Simulation summary

* Mn-substituted 4H-SiC (P63mc, 2.78% of Si atoms replaced, dopant density 1.3×10²¹ cm⁻³), periodic array of neutral dopants, site beside 4 C (quasi-cubic), at the undoped r2SCAN lattice, site symmetry 3m: r²SCAN (remark: not checked against measurements; another form is close in energy, and other methods may prefer it) mean bond distance between the manganese atom and its first neighbours 1.965 angstrom, min. NN distance of Mn 1.963 angstrom, longest Mn nearest-neighbor bond length 1.965 angstrom, distance of Mn from the ideal lattice position 0.03 angstrom, M<sub>tot</sub> per dopant 3 Bohr magnetons, average nearest-neighbor distance of the replaced atom in the undoped crystal 1.885 angstrom